DFT results

Within r²SCAN, BeOsPb (I4mm, no. 107) is found to have a lowest q = 0 optical phonon frequency ν_opt (minus sign if imaginary) of 61.80 cm-1.
Within vdW-DF-C09, TiIr (Cmmm, no. 65) (-0.75% biaxial strain in the (001) plane) is found to have a D(E) averaged from about 0.2 eV below to about 0.2 eV above EF of 0.767 states/eV per atom, a mean Fermi velocity ⟨vF⟩ of 3.754 10⁵ m/s, a strain energy per atom of 2.384 meV/atom and an average in-plane stress (tensile positive) of -3.590 GPa.
NbRh3 (Pm-3m) (-2% biaxial strain in the (111) plane) was studied in HSE, where its lowest q = 0 optical phonon frequency ν_opt (minus sign if imaginary) equals 144.5 cm-1.
WC-type MoN (P-6m2) (+2.25% shear strain between [1-100] and [11-20]) was studied in HSE, where its computed band gap Eg equals 0.00 eV. Experiment gives unstrained MoN (phase not stated) a band gap of 0 eV (a metal, no gap).